First-principles data

We ran collision-limit rate theory on PBE0-D3(BJ)//ωB97X-D3(BJ) on the gas-phase reaction RhCl(PF3)2 + CH3OH → Rh(CH3O)(PF3)2 + HCl (remark: the same calculation in ωB97M-V missed its lab check on rates; no saddle was found, and the real rate may be far lower) and found that its upper-bound log₁₀[k∞(100 °C)/(cm³ molec⁻¹ s⁻¹)] is -19.8, its upper-bound log₁₀[k∞(200 °C)/(cm³ molec⁻¹ s⁻¹)] is -17.9, its upper-bound log₁₀[k∞(300 °C)/(cm³ molec⁻¹ s⁻¹)] is -16.6 and its upper-bound log₁₀[k∞(400 °C)/(cm³ molec⁻¹ s⁻¹)] is -15.7.

We ran collision-limit rate theory on ωB97M-V//ωB97X-D3(BJ) on NbF5 + BH3 → NbHF4 + BH2F (gas-phase ligand exchange) (remark: not checked against measurements; no saddle was found, and the real rate may be far lower) and found that its upper-bound log₁₀[k∞(100 °C)/(cm³ molec⁻¹ s⁻¹)] is -9.6, its upper-bound log₁₀[k∞(200 °C)/(cm³ molec⁻¹ s⁻¹)] is -9.4, its upper-bound log₁₀[k∞(300 °C)/(cm³ molec⁻¹ s⁻¹)] is -9.3 and its upper-bound log₁₀[k∞(400 °C)/(cm³ molec⁻¹ s⁻¹)] is -9.2.

When the gas-phase ligand exchange TaCl5 + AlI3 → TaCl4I + AlClI2 is calculated with collision-limit rate theory on PW6B95-D3(BJ)//ωB97X-D3(BJ) (remark: not checked against measurements; no saddle was found, and the real rate may be far lower), the upper-bound log₁₀[k∞(100 °C)/(cm³ molec⁻¹ s⁻¹)] is -9.9, the upper-bound log₁₀[k∞(200 °C)/(cm³ molec⁻¹ s⁻¹)] is -9.8, the upper-bound log₁₀[k∞(300 °C)/(cm³ molec⁻¹ s⁻¹)] is -9.8 and the upper-bound log₁₀[k∞(400 °C)/(cm³ molec⁻¹ s⁻¹)] is -9.7.

We ran collision theory for hard spheres 5 Å across on the gas-phase oxidative addition Ru(Me-amd)2(CO) + SiH4 → RuH(Me-amd)2(SiH3)(CO) (Me-amd: N,N'-dimethylacetamidinate) (remark: not checked against measurements; no saddle was found, and the real rate may be far lower; may be far slower at low pressure) and found that its upper-bound log₁₀[k∞(100 °C)/(cm³ molec⁻¹ s⁻¹)] is -9.4, its upper-bound log₁₀[k∞(200 °C)/(cm³ molec⁻¹ s⁻¹)] is -9.3, its upper-bound log₁₀[k∞(300 °C)/(cm³ molec⁻¹ s⁻¹)] is -9.3 and its upper-bound log₁₀[k∞(400 °C)/(cm³ molec⁻¹ s⁻¹)] is -9.3.

When In(CH3)3 + AlI3 → In(CH3)2I + Al(CH3)I2 (gas-phase ligand exchange) is calculated with collision theory for hard spheres 5 Å across (remark: not checked against measurements; no saddle was found, and the real rate may be far lower), the upper-bound log₁₀[k∞(100 °C)/(cm³ molec⁻¹ s⁻¹)] is -9.7, the upper-bound log₁₀[k∞(200 °C)/(cm³ molec⁻¹ s⁻¹)] is -9.6, the upper-bound log₁₀[k∞(300 °C)/(cm³ molec⁻¹ s⁻¹)] is -9.6 and the upper-bound log₁₀[k∞(400 °C)/(cm³ molec⁻¹ s⁻¹)] is -9.6.

We ran collision-limit rate theory on PBE0-D3(BJ)//ωB97X-D3(BJ) on the gas-phase ligand exchange MoCl4 + BH3 → MoHCl3 + BH2Cl (remark: not checked against measurements; no saddle was found, and the real rate may be far lower) and found that its upper-bound log₁₀[k∞(100 °C)/(cm³ molec⁻¹ s⁻¹)] is -9.3, its upper-bound log₁₀[k∞(200 °C)/(cm³ molec⁻¹ s⁻¹)] is -9.2, its upper-bound log₁₀[k∞(300 °C)/(cm³ molec⁻¹ s⁻¹)] is -9.2 and its upper-bound log₁₀[k∞(400 °C)/(cm³ molec⁻¹ s⁻¹)] is -9.1.

When the gas-phase protolysis ScCl3 + HI → ScCl2I + HCl is calculated with collision-limit rate theory on PBE0-D3(BJ)//ωB97X-D3(BJ) (remark: the same calculation in ωB97M-V missed its lab check on rates; no saddle was found, and the real rate may be far lower), the upper-bound log₁₀[k∞(100 °C)/(cm³ molec⁻¹ s⁻¹)] is -10.4, the upper-bound log₁₀[k∞(200 °C)/(cm³ molec⁻¹ s⁻¹)] is -10.1, the upper-bound log₁₀[k∞(300 °C)/(cm³ molec⁻¹ s⁻¹)] is -10.0 and the upper-bound log₁₀[k∞(400 °C)/(cm³ molec⁻¹ s⁻¹)] is -9.9.

When YCl3 + BH3 → YHCl2 + BH2Cl (gas-phase ligand exchange) is calculated with collision-limit rate theory on ωB97M-V//ωB97X-D3(BJ) (remark: not checked against measurements; no saddle was found, and the real rate may be far lower; the pair may be trapped as a complex), the upper-bound log₁₀[k∞(100 °C)/(cm³ molec⁻¹ s⁻¹)] is -26.1, the upper-bound log₁₀[k∞(200 °C)/(cm³ molec⁻¹ s⁻¹)] is -22.1, the upper-bound log₁₀[k∞(300 °C)/(cm³ molec⁻¹ s⁻¹)] is -19.6 and the upper-bound log₁₀[k∞(400 °C)/(cm³ molec⁻¹ s⁻¹)] is -17.7.